Q: What does AFQMC give for cubic LiPF6 (Fm-3m, cubic)?
A: The atomization energy per atom is 4.208 eV per atom.

Q: What does AFQMC give for SrMgO2 (P4/nmm)?
A: The atomization energy per atom is 5.065 eV per atom.

Task: estimate the AFQMC result for rhombohedral TlGaF6 (R-3, rhombohedral).
Answer: atomization energy per atom 3.680 eV per atom

Q: What does AFQMC give for InAsO4 (Cmmm)?
A: The atomization energy per atom is 4.258 eV per atom.

Task: estimate the AFQMC result for Rb2LiAlH6 (P-3m1).
Answer: atomization energy per atom 2.453 eV per atom

Q: What does AFQMC give for triclinic AlPTe3Se (P1, triclinic)?
A: The atomization energy per atom is 2.998 eV per atom.

Q: What does AFQMC give for trigonal BaZnOS (P3m1, trigonal)?
A: The atomization energy per atom is 4.223 eV per atom.

Q: What does AFQMC give for monoclinic SrC2 (C2/m, monoclinic)?
A: The atomization energy per atom is 5.731 eV per atom.

Task: estimate the AFQMC result for rhombohedral RbIBr2 (R-3m, rhombohedral).
Answer: atomization energy per atom 2.286 eV per atom

Task: estimate the AFQMC result for CaO (F-43m).
Answer: atomization energy per atom 5.225 eV per atom
Measurements on CaO (Fm-3m) find a cohesive energy of 1061 kJ/mol (atomization energy of the solid, per formula unit).

Task: estimate the AFQMC result for K2NiF4-type Ca2SiO4.
Answer: atomization energy per atom 5.947 eV per atom

Task: estimate the AFQMC result for trigonal AgAlO2 (P3m1, trigonal).
Answer: atomization energy per atom 5.122 eV per atom

Task: estimate the AFQMC result for Ba2TeH2 (I4/mmm).
Answer: atomization energy per atom 3.391 eV per atom

Task: estimate the AFQMC result for hexagonal CsBr (P6_3/mmc, hexagonal).
Answer: atomization energy per atom 3.093 eV per atom
In experiments on CsBr (Pm-3m), the cohesive energy is 143.4 kcal/mol (298 K).

Task: estimate the AFQMC result for tetragonal ZnSiP2 (P-4m2, tetragonal).
Answer: atomization energy per atom 3.609 eV per atom

Task: estimate the AFQMC result for rhombohedral RbBiSTe (R3m, rhombohedral).
Answer: atomization energy per atom 2.996 eV per atom

Task: estimate the AFQMC result for trigonal NaLiBe2P2 (P-3m1, trigonal).
Answer: atomization energy per atom 3.421 eV per atom

Q: What does AFQMC give for rhombohedral ZnSiN2 (R-3m, rhombohedral)?
A: The atomization energy per atom is 4.475 eV per atom.

Task: estimate the AFQMC result for monoclinic Zn2STe (C2, monoclinic).
Answer: atomization energy per atom 2.772 eV per atom

Q: What does AFQMC give for CaO2 (Cmcm)?
A: The atomization energy per atom is 4.524 eV per atom.

Task: estimate the AFQMC result for triclinic Al2S2IBr (P1, triclinic).
Answer: atomization energy per atom 3.843 eV per atom

Q: What does AFQMC give for rhombohedral CsICl2 (R-3m, rhombohedral)?
A: The atomization energy per atom is 2.534 eV per atom.

Task: estimate the AFQMC result for Al5P2AsBi2 (C2).
Answer: atomization energy per atom 3.697 eV per atom

Task: estimate the AFQMC result for BaCaO4 (C2/m).
Answer: atomization energy per atom 4.513 eV per atom